Computed values

r2SCAN with HSE06 band edges predicts that substitutional barium on the aluminum site in Al7ScN8 [Cm] (ordered alloy, lattice site 2a, coordination shell N ×4 at avg. 1.91 Å, best-case growth for forming this defect, Δμ(Ba) = -0.48 eV, Δμ(Al) = -2.23 eV w.r.t. the pure elements) (remark: the host itself is unstable; the chemical potentials are unsure; not converged with the cell's size; not checked against measurements) has a defect formation energy of the -1 charge state for EF at the valence band edge of 6.54 eV and a defect formation energy E^f for a mid-gap Fermi level of 3.87 eV.
r2SCAN+rVV10 with HSE06 band edges gives substitutional hafnium on the magnesium site in ZnMgSe2 [P-4m2] (ordered alloy, under the most favorable growth conditions for the defect, Δμ_Hf = -1.33 eV and Δμ_Mg = -1.3 eV relative to the elemental phases) (remark: not checked against measurements) a defect formation energy of the +2 charge state for EF at the valence band edge of -1.84 eV, a defect formation energy of the +1 charge state for EF at the valence band edge of 0.15 eV, a defect formation energy of the 0 charge state for EF at the valence band edge of 2.79 eV, a defect formation energy of the -1 charge state for EF at the valence band edge of 5.87 eV, a defect formation energy of the -2 charge state for EF at the valence band edge of 9.13 eV and a defect formation energy E^f for a mid-gap Fermi level of 1.10 eV.